Calculated properties

ωB97M-V/SMD//B3LYP-D4 gives the first transition state in the aqueous cleavage of the Si-H bond of Si(OSiH3)2(SiH3)-H (a cluster model of silicon's native oxide) by F⁻ with NH4⁺ (3 further explicit waters, etchant at 1 mol/L, its parts already together, associative path; at this point: Si-F forms) a Si-H Wiberg bond order (bond to the leaving group) of 0.88, an intrinsic atomic orbital charge on the central Si of 1.19 e, an intrinsic atomic orbital charge on the leaving H of -0.18 e and a Si-F Wiberg bond order (forming bond) of 0.17.

r2SCAN on HSE06 geometries gives the complex formed by indium at the hafnium position and the copper interstitial (In_Hf–Cu_i) in monoclinic hafnium(IV) oxide (charge -1, spin 1/2, about C1 symmetry, nucleus: Cu with 3 O at 1.96 to 2.27 Å, 1 In at 2.58 Å and 3 Hf at 2.58 to 2.76 Å, part of the defect and with the most spin) (remark: not checked against measurements; this charge is never the stable one) a quadrupole coupling eQVzz/h of ⁶³Cu of -42.2 MHz.

LAK on r2SCAN geometries predicts that a Zn atom (bonded to 4 O at 1.98 to 2.05 Å) in amorphous In-Ga-Zn oxide (In:Ga:Zn = 5:1:6) (defect-free, quenched sample 7) (remark: such values missed their lab check; a learned potential made the glass; the sign means little, as η is near 1) has a quadrupole coupling C_Q of ⁶⁷Zn of 14.0 MHz.

TASK on r2SCAN geometries predicts that AlP (F-43m) with Zn on 6.25% of the Al sites (1.5×10²¹ cm⁻³) (periodic array of neutral dopants, at the undoped r2SCAN lattice, no spin-orbit coupling) (remark: not checked against measurements) has a Fermi level below the valence band edge (undoped host with as many holes in rigid bands) of 0.213 eV and a density of states at the Fermi level (undoped host with as many holes in rigid bands) of 1.1e+22 per eV per cm³.

optB88-vdW//rev-vdW-DF2 predicts that loss of an H atom from surface-bound Mo((CH3)3CN)2(N(CH3)2)2, leaving Mo((CH3)3CN)2(CH3NCH2)(N(CH3)2)* and H* on Mo(110) with a 14.3 Si/nm² precoverage (1.75 nm² cell) (remark: the same calculation in rev-vdW-DF2 missed its lab check on clean surfaces' barriers; an adsorbed state may be short-lived) has an activation barrier from the adsorbed reactant of 1.83 eV.

r²SCAN predicts that the complex formed by carbon at the oxygen position and fluorine at the oxygen position (C_O–F_O) in α-aluminum(III) oxide (R-3c) (charge -3) (remark: leaves out electrons in basins with no nucleus) has a Bader charge of Al (one atom 2.8 Å from the defect's centre) of 2.45 e, a Bader charge of O (one atom 2.8 Å from the defect's centre) of -1.64 e, a Bader charge of O (one atom 3.0 Å from the defect's centre) of -1.66 e, a Bader charge of Al (one atom 3.1 Å from the defect's centre) of 2.46 e, a Bader charge of O (one atom 3.4 Å from the defect's centre) of -1.67 e and a Bader charge of O (one atom 3.5 Å from the defect's centre) of -1.65 e.

r2SCAN+rVV10 predicts that wz-ZnO:Na,Y with 8.33% Na and 8.33% Y as percentages of all cation sites (stress-free, one quasi-random Zn40Na4Y4O48 cell, lowest unconstrained path found for polarization reversal in 48 formula units) has a volume per cation site (at the transition state) of 24.65 Å³, a c/a ratio (at the transition state) of 1.483 and a calculated band gap (at the transition state) of 1.42 eV.

PBEsol on rescaled r2SCAN geometries predicts that Br bound to the Si vacancy in cobalt monosilicide (CoSi) (P213) (Br next to 7 Co and 6 Si) (remark: not checked against measurements; the small cell strains the interstitial, raising its energy) has a binding energy of interstitial Br to the vacancy (positive if they attract, without zero-point energy) of 8.39 eV and a binding energy of interstitial Br to the vacancy (positive if they attract, with zero-point energy from r2SCAN) of 8.39 eV.